DFT results

We ran r²SCAN on a sheet of TaS2 and found that its vacuum work function is 6.1 eV.
When Bi incorporated on the Se sublattice in a sheet of TiSSe (1 out of 12) is calculated with optB88-vdW (remark: doubtful), the vacuum work function is 5.2 eV.
When a slab model of the (110) surface of SrCd (thickness ≈ 11 Å) is calculated with r2SCAN+rVV10, the vacuum work function is 3.0 eV.
We ran GGA-PBEsol on hexagonal Pd2Si(10-10) surface (22.4 Å thick layer) and found that its vacuum work function is 4.8 eV. When Pd2Si (P-62m) is measured, the work function is 5.1 eV.